Computed values

Q: What does HSE06 ΔSCF on r2SCAN+rVV10 geometries give for a C atom (in C5H13O2Si; bonded to 2 H and 2 C) of the adsorbed product of the step O-H* + Si(nPr)(OMe)3 → O-Si(nPr)(OMe)2* + MeOH on α-cristobalite SiO2(101) surface with 4.9 single silanol groups per nm² (areal coverage of 0.61 per square nanometer) (remark: its lab check passed, but had no case like this; the product may have lower forms)?
A: The EB(C 1s) (adsorbate-free surface E_vac = 0, calibrated to one experimental line) is 290.58 eV.